GeCu2O4 (C2/c), +1.2% uniaxial strain along [100] by GGA-PBEsol → lowest optical phonon at the zone centre (negative if imaginary) 97.48 cm⁻¹
Mg1 S1 Se4 Zn4 (R3m, #160) by PET-OMat-S (machine-learned potential) → volume 24 Å³ per atom
Ac2 Lu2 S3 Te3 (Cm, #8) by GGA-PBEsol → volume 28 Å³ per atom
Cl1 K1 O2 (C2/c, #15) by GAM → calculated smallest direct gap 2.833 eV
Cs2Li4BiSb (Pmm2) by PBEsol+D3(BJ)+SOC → lowest optical phonon at the zone centre (negative if imaginary) 35.83 cm⁻¹
La2 Pd1 Rh1 (P4/mmm, #123) by rSCAN (remark: doubtful: it includes the strain energy of another functional's geometry) → formation energy -0.8 eV per atom
SnGeSi8C2 (Cm) by r²SCAN → density 3.389 g/cm³, mean distance to the nearest neighbour 2.161 Å, lattice constant a 19.49 Å, lattice constant b 3.650 Å, lattice constant c 6.418 Å, β of the conventional cell 109.2 °
Au1 Ba1 O2 (P6_3/mmc, #194) by HSE → density of states within about 0.2 eV of the Fermi level 1.412 states/eV per atom